* tetragonal Hf4MnIn3 (space group P4/mmm, No. 123): r2SCAN (remark: metallic, and in good metals electrons carry most of the heat) Pugh's ratio B/G 1.77, P-wave velocity V_P 4.03 km s⁻¹, transverse sound velocity 2.28 km s⁻¹, average speed of sound 2.54 km s⁻¹, Debye temperature 276 K, lower limit of lattice thermal conductivity 0.64 W/m·K
* SrCrCuAs2 (space group I-4m2): r2SCAN d_NN(Cr–As) 2.47 angstrom, d_NN(Cu–As) 2.47 angstrom, d_NN(Sr–As) 3.34 angstrom
* orthorhombic RbCu2H3 (space group Cmcm, No. 63): r2SCAN with spin–orbit coupling spin splitting of the valence band 0.00 meV, valence-band spin-splitting constant 0.00 eV Å, conduction-band spin splitting 0.00 meV, coefficient α of the linear-in-k spin splitting in the conduction band 0.00 eV Å
* cubic Rb2SeBr6 (space group Fm-3m, No. 225): r2SCAN+rVV10 per-atom electron population of the occupied Rb(4p) states 6.0, Rb 4p-band center vs. VBM (occupied states) -9.26 eV, per-atom electron population of the occupied Se(4p) states 3.2, per-atom electron population of the occupied Br(4p) states 5.4, Br 4p-band center vs. VBM (occupied states) -1.31 eV
* cubic ZrCoRhGa (space group F-43m, No. 216): r2SCAN average volume of zirconium atoms by Bader partitioning 12.5 Å^3, average volume of cobalt atoms by Bader partitioning 13.9 Å^3, average volume of rhodium atoms by Bader partitioning 19.2 Å^3, average volume of gallium atoms by Bader partitioning 13.9 Å^3
* orthorhombic GdBiF6 (space group Amm2, No. 38): HSE06 theoretical band gap 6.37 eV
* rhombohedral Ba2AlTaO6 (barium aluminum tantalate) (space group R-3m, No. 166): r2SCAN slope of E_g versus pressure 6.7 meV/GPa, theoretical volume deformation potential of the band gap a_V -0.94 eV, theoretical dE_g^dir/d ln V -0.94 eV, hydrostatic bulk modulus 141 GPa
* Ba3Ag4Ge4 (space group Immm): r2SCAN ħω_p 3.31 eV, v_F,rms 4.71 ×10⁵ m/s, λ × ρ_0 22.1 ×10⁻¹⁶ Ω m², smallest principal plasma frequency 2.98 eV, Drude plasma energy (maximum over directions) 3.69 eV, resistivity × MFP along the best axis 18.6 ×10⁻¹⁶ Ω m²
* Zn2InAl (space group R-3m): r2SCAN reflectance at 450 nm 87 %, reflectance at 550 nm 84 %, reflectance at 633 nm 81 %, reflectance at 650 nm 80 %
* Zr5Mn4Pd (space group P4/mmm): r2SCAN d_NN(Zr–Mn) 2.91 angstrom, d_NN(Zr–Pd) 2.91 angstrom
* orthorhombic NaLaCdTe3 (space group Cmcm, No. 63): r2SCAN+rVV10 theoretical band gap 1.92 eV
* tugtupite (Na4BeAlSi4O12Cl): r2SCAN slope of E_g versus pressure 62.1 meV/GPa, theoretical volume deformation potential of the band gap a_V -3.85 eV, theoretical dE_g^dir/d ln V -3.60 eV, hydrostatic bulk modulus 61.9 GPa [measured: bulk modulus 62 GPa (tugtupite)]
* La4As3Se (space group P2/c): r2SCAN+rVV10 volume per atom 29.1 Å3/atom
* monoclinic Rb4GaBr7 (space group C2, No. 5): r2SCAN+rVV10 effective hole mass along a direction 2° from the a axis 8.7 mₑ, b-axis hole mass m_h,b 36 mₑ
* rhombohedral KUS2 (space group R-3m, No. 166): r2SCAN+rVV10 Fermi-level DOS including spin-orbit effects 0.13 per eV per atom
* tetragonal Ca2Ni4AlGe3 (space group P-4m2, No. 115): r2SCAN bulk elastic modulus 106 GPa
* orthorhombic Co2Mn3O8 (space group Pmn21, No. 31): r2SCAN+U mean Bader effective charge Q_B of Co 1.46 e, mean Bader effective charge Q_B of Mn 1.99 e, mean Bader effective charge Q_B of O -1.11 e
* tetragonal PdAgAu (space group I4mm, No. 107): r2SCAN unscreened Drude plasma frequency ħω_p 7.03 eV, minimum principal-axis bare plasma energy ħω_p,min 6.64 eV, negative of the ratio of the real to the imaginary part of the permittivity at 633 nm 0.50, solar-weighted absorptance of an optically thick sample 33 %, daylight transmittance of a 10 nm film 30 %, width of the hyperbolic region 0.00 eV
* orthorhombic BaSrMgP2 (space group Cmc21, No. 36): HSE06 theoretical E_g (direct) 2.01 eV, theoretical band gap with SOC 1.79 eV
* monoclinic MgICl (space group P21/m, No. 11): r2SCAN+rVV10 in-plane electron effective mass 0.34 mₑ, m*_DOS (electrons) 0.38 mₑ, effective conduction band density of states (300 K) 5.8e+18 cm^-3, energy difference between the first and second conduction bands 0.32 eV, effective mass (holes) 0.74 mₑ, in-plane hole effective mass m*_h,∥ 0.54 mₑ
* BaVSi2O7 (space group Cmcm): r2SCAN+U average volume of barium atoms by Bader partitioning 22.7 Å^3, average volume of vanadium atoms by Bader partitioning 8.2 Å^3, average volume of silicon atoms by Bader partitioning 2.7 Å^3, average volume of oxygen atoms by Bader partitioning 15.6 Å^3
* monoclinic C7H6O5 (space group P21/c, No. 14): r2SCAN+rVV10 heat of formation -0.60 eV atom⁻¹
* Sr2CrPuO6 (space group P-1): r2SCAN+U E(VB) − E(VB−1) in the spin channel of the valence-band maximum 0.00 eV
* tetragonal Cs2SnI2Br4 (space group I4/mmm, No. 139): r2SCAN+rVV10 shifted to the HSE06 gap RI at 589 nm (polarization ⊥ c) 2.11, refractive index along the c axis at 589 nm 2.38
* rhombohedral SrRhZn2 (space group R-3m, No. 166): r2SCAN heat of formation -0.40 eV atom⁻¹
* orthorhombic K2CdTe2 (space group Ibam, No. 72): r2SCAN+rVV10 average volume of potassium atoms by Bader partitioning 23.9 Å^3, average volume of cadmium atoms by Bader partitioning 21.9 Å^3, average volume of tellurium atoms by Bader partitioning 58.5 Å^3
* cubic Fr2NaAmBr6 (space group Fm-3m, No. 225): r2SCAN+rVV10 magnitude of the Am spin magnetic moment with spin-orbit coupling 5.63 μ_B, total spin magnetic moment with spin-orbit coupling 5.84 μB per formula unit
* AgMo2O2(PO4)(P2O7) (space group P21/c): r2SCAN+U principal EFG component V_zz at the Ag site 5.99 ×10²¹ V/m², η of the EFG at Ag 0.98
* GdB6 (space group Pm-3m): r2SCAN L* 50, CIE 1976 a* coordinate 3, CIELAB b* -9, CIELAB chroma C* 9
* tetragonal Nb2CrFe (space group P4/mmm, No. 123): r2SCAN magnetization M 0.33 μB/atom
* monoclinic Cs4RuO4 (space group C2/m, No. 12): HSE06 theoretical band gap 2.01 eV
* B-type Ho2Si2O7: r2SCAN rigidity modulus 57.3 GPa, Young's modulus 151 GPa, Poisson's ratio 0.32, theoretical density 6.39 g/cm³, hydrostatic bulk modulus 138 GPa, universal anisotropy index A^U 1.3 [measured: density 6110 kg/m³, or 6.11 g/cm³ (293 K)]